Computed values

DFT-PBEsol gives monoclinic VTiSi2C4 (space group Pm, monoclinic) a N(E) within ~0.4 eV of E_F of 0.430 states/eV per atom, a polycrystalline shear modulus in the Voigt-Reuss-Hill approximation of 75.99 GPa, a VRH-averaged elastic modulus E of 202.5 GPa, a frequency of the highest optical mode at Γ in the computed cell of 772.7 cm^-1, a mixing energy relative to TiSi3C4 and TiV3C4 in the Pmm2 structure of 75.58 meV atom⁻¹ and a ν (Hill average) of 0.333.
DFT-r2SCAN predicts that Sc2Au3Ag (space group P4mm) has a N(E) within ~0.4 eV of E_F of 0.335 states/eV per atom.
BEEF-vdW predicts that orthorhombic CoPdCaP2 (space group F222, orthorhombic) has a N(E) within ~0.4 eV of E_F of 0.555 states/eV per atom, a spin polarisation of the electronic states near the Fermi level of -31.66 % and a largest atomic spin magnetic moment of 1.101 μB.
DFT-PBEsol predicts that cubic Ge3As4 (space group Fd-3m, cubic) has a N(E) within ~0.4 eV of E_F of 0.566 states/eV per atom.
r2SCAN+SOC predicts that monoclinic Zn2MgGe3As6 (space group C2, monoclinic) has a N(E) within ~0.4 eV of E_F of 0.086 states/eV per atom.
optB88-vdW predicts that monoclinic ordered ScIn0.5Al1.5Sb3 (space group Pm, monoclinic) has a N(E) within ~0.4 eV of E_F of 0.423 states/eV per atom.
DFT-r2SCAN gives trigonal Mo4HfSe9Te (space group P3m1, trigonal) a N(E) within ~0.4 eV of E_F of 0.568 states/eV per atom.
DFT-HSE06 predicts that Mg4Sc4CoNi (space group Cmmm) has a N(E) within ~0.4 eV of E_F of 0.363 states/eV per atom, a spin polarisation of the electronic states near the Fermi level of 9.80 %, a frequency of the highest optical mode at Γ in the computed cell of 270.1 cm^-1, a largest atomic spin magnetic moment of 1.813 μB and a mixing energy relative to Mg2Sc2Co and Mg2Sc2Ni in the I4/mmm structure of -5.496 meV atom⁻¹.
DFT (LDA) gives tetragonal In4AuCuSc6 (space group I4/mmm, tetragonal) a N(E) within ~0.4 eV of E_F of 0.868 states/eV per atom.
DFT-PBEsol predicts that Nb2NiRh3Al6 (space group I4mm) has a N(E) within ~0.4 eV of E_F of 0.434 states/eV per atom, a polycrystalline shear modulus in the Voigt-Reuss-Hill approximation of 86.99 GPa, a VRH-averaged elastic modulus E of 224.9 GPa, a frequency of the highest optical mode at Γ in the computed cell of 389.9 cm^-1, a mixing energy relative to NbNi2Al3 and NbRh2Al3 in the P4/mmm structure of 15.16 meV atom⁻¹ and a ν (Hill average) of 0.293.
HSEsol predicts that orthorhombic AgBaSO (space group Pmmm, orthorhombic) has a N(E) within ~0.4 eV of E_F of 0.168 states/eV per atom.
DFT (LDA) predicts that tetragonal VTi2Si2 (space group P4/mbm, tetragonal) has a N(E) within ~0.4 eV of E_F of 0.648 states/eV per atom.
vdW-DF3-opt2 gives triclinic Pt5Ge (space group P-1, triclinic) a N(E) within ~0.4 eV of E_F of 0.882 states/eV per atom.
SG4 predicts that tetragonal CoSi2 (space group I4/mcm, tetragonal) (on the lattice of CoGe2) has a N(E) within ~0.4 eV of E_F of 0.430 states/eV per atom and a frequency of the highest optical mode at Γ in the computed cell of 335.4 cm^-1.
DFT (LDA) gives orthorhombic PbZr4Ge (space group Imma, orthorhombic) a N(E) within ~0.4 eV of E_F of 0.791 states/eV per atom.
mBEEF predicts that orthorhombic In2La3 (space group Immm, orthorhombic) has a N(E) within ~0.4 eV of E_F of 0.872 states/eV per atom.
DFT-PBEsol gives Cu2GeSeTe2 (space group Cm) a N(E) within ~0.4 eV of E_F of 0.281 states/eV per atom.
DFT-HSE06 gives hexagonal NbTa2N3 (space group P63/mmc, hexagonal) a N(E) within ~0.4 eV of E_F of 0.197 states/eV per atom.
DFT-PBEsol gives monoclinic AlIr2YLa (space group C2, monoclinic) a N(E) within ~0.4 eV of E_F of 0.618 states/eV per atom.
DFT-HSE06 gives monoclinic GaPt5 (space group P2/m, monoclinic) a N(E) within ~0.4 eV of E_F of 0.610 states/eV per atom.
vdW-DF-cx gives orthorhombic Ba2Br5 (space group Ibam, orthorhombic) (-2.25% biaxial strain in the (001) plane) a N(E) within ~0.4 eV of E_F of 0.262 states/eV per atom.
DFT-r2SCAN predicts that Pd2AlIn3 (space group Pn-3m) has a N(E) within ~0.4 eV of E_F of 0.384 states/eV per atom, a frequency of the highest optical mode at Γ in the computed cell of 196.2 cm^-1 and a mixing energy relative to PdAl2 and PdIn2 in the Fm-3m structure of 55.20 meV atom⁻¹.
DFT-PBEsol gives Ta3NbAu (space group Cm) a N(E) within ~0.4 eV of E_F of 0.888 states/eV per atom, a polycrystalline shear modulus in the Voigt-Reuss-Hill approximation of 64.78 GPa, a VRH-averaged elastic modulus E of 175.8 GPa, a frequency of the highest optical mode at Γ in the computed cell of 210.1 cm^-1, a mixing energy relative to Ta4Au and Nb4Au in the I4/m structure of -0.499 meV atom⁻¹ and a ν (Hill average) of 0.356.
vdW-DF-cx gives trigonal WSi5C6 (space group P3m1, trigonal) a N(E) within ~0.4 eV of E_F of 0.180 states/eV per atom.